DFT (LDA) gives RhScZn₂ (I4/mmm) (keeping the ScRhCu₂ lattice) a DOS near E_F (about ±0.2 eV) of 0.260 states/eV per atom and a mean magnitude of the group velocity on the Fermi surface of 7.636 10⁵ m/s.

rev-vdW-DF2 gives PbGeP2 (I-42d) a V/N of 25 A^3/atom.

DFT-PBEsol gives KBaYWO6 (F-43m) (remark: doubtful) an electron band mass of 0.62 m0.

DFT-r2SCAN gives BiInO₄ (Cmmm) (+1.5% biaxial strain in (001), no Poisson relaxation) a strain energy E_s of 5.843 meV per atom and an average in-plane stress (tensile positive) of 4.488 GPa.

DFT-HSE06 predicts that NiSiTa (F4̄3m) has a B_0 of 205 GPa.

r²SCAN+rVV10 gives rhombohedral MoS₂ (+1% strain applied along the [0001] axis) a strain energy E_s of 0.102 meV per atom and a uniaxial stress (tension positive) of 0.413 GPa.

vdW-DF-cx gives RuY₂Zn (P4/mmm) a V/N of 20 A^3/atom.

DFT-r2SCAN predicts that Co₂GaTa (Fm3̄m) (-3.6% biaxial strain in (001), no Poisson relaxation) has a softest optical mode frequency at q = 0 (negative if unstable) of 202.3 cm⁻¹.

r²SCAN+rVV10 predicts that Al₂Co₃ (R3̄m) has an E_f of -0.2 eV/atom.

r²SCAN+SOC gives BaRh3B2 (P6/mmm) (+2% biaxial strain in the (0001) plane) a V/N of 15 A^3/atom.

DFT-HSE06 predicts that BaMg₄SiSn₂ (P4/mmm) (keeping the BaMg₄Ge₂Si lattice) has a softest optical mode frequency at q = 0 (negative if unstable) of 55.89 cm⁻¹.

DFT-PBEsol predicts that ScMgAl (Imma) has a B_0 of 67 GPa.

WC predicts that Hg₅MgS₃Se₃ (P3m1) has a V/N of 27 A^3/atom.

r²SCAN+rVV10 gives BiK₂S₃SeY (Pm) a V/N of 27 A^3/atom.

DFT-HSE06 predicts that As₃In₄N (Amm2) (-2.25% biaxial strain in (001), no Poisson relaxation) (remark: without LO-TO splitting) has a highest Γ-point phonon frequency of 470 cm⁻¹.

BLYP gives Rb2In2PbSn (P4mm) (remark: doubtful) a DOS near E_F (about ±0.4 eV) of 0.418 states/eV per atom.